Computed values

1. Mo [Im-3m], Ta-H pair (Ta on Mo's site and interstitial H), 108-site supercell: PBEsol on rescaled r²SCAN geometries (remark: not checked against measurements; only an order of magnitude, with no vibrational entropy) equilibrium log₁₀[c_pair/(c1 c2)] in dilute solution at 100 °C (c1 and c2 for unpaired atoms, all concentrations per host atom) 1.6, equilibrium log₁₀[c_pair/(c1 c2)] in dilute solution at 400 °C (c1 and c2 for unpaired atoms, all concentrations per host atom) 1.4